DFT results

| compound | symmetry | theory | magnetic moment per atom [μB per atom] |
|---|---|---|---|
| Zn2AuSbO6 | Pmna | r2SCAN+rVV10 | 0.00 |
| Sc3O5 | C2/m | r2SCAN meta-GGA | 0.00 |